Computed values

cubic Mg-Ru-Cu-Sn compound MgRuCuSn (F4̄3m) / rev-vdW-DF2 / formation energy per atom -0.05 eV per atom
tetragonal Ba₂NaSbO (P4/mmm) / r2SCAN / formation energy per atom -1.75 eV per atom
monoclinic yttrium aluminum chromium nitride Y₆Al₂CrN₃ (C2/m) / HSE06 (remark: not the ground state) / formation energy per atom -0.91 eV per atom
monoclinic Ca₂S₃O₃ (C2) / PBEsol / formation energy per atom -1.49 eV per atom
Ba4CaO5 (I4/m) / HSE06 / formation energy per atom -2.59 eV per atom
Zr4AgSnC2 (P-6m2) / LDA (remark: doubtful: it includes the strain energy of another functional's geometry) / formation energy per atom -0.68 eV per atom
rhombohedral BaB₂GeO₆ (R3̄) / HSE06 (remark: doubtful: it includes the strain energy of another functional's geometry) / formation energy per atom -2.50 eV per atom
tetragonal calcium gold silver germanide CaAuAgGe₂ (I4̄m2) / BLYP / formation energy per atom -0.35 eV per atom